Simulation summary

G0W0@ωB97X-D3(BJ)//ωB97X-D3(BJ) predicts that gaseous CF3CHFCF3 (name: 1,1,1,2,3,3,3-heptafluoropropane) (remark: not checked against measurements) has an ionisation energy of occupied level 16, counted from the highest, degenerate levels grouped of 39.1 eV.
G0W0@ωB97X-D3(BJ)//ωB97X-D3(BJ) predicts that gaseous GePhCl3 (name: trichloro(phenyl)germane) (remark: not checked against measurements) has an ionisation energy of occupied level 16, counted from the highest, degenerate levels grouped of 20.2 eV, an ionisation energy of occupied level 17, counted from the highest, degenerate levels grouped of 24.1 eV, an ionisation energy of occupied level 18, counted from the highest, degenerate levels grouped of 24.9 eV, an ionisation energy of occupied level 19, counted from the highest, degenerate levels grouped of 26.1 eV and an ionisation energy of occupied level 20, counted from the highest, degenerate levels grouped of 27.0 eV.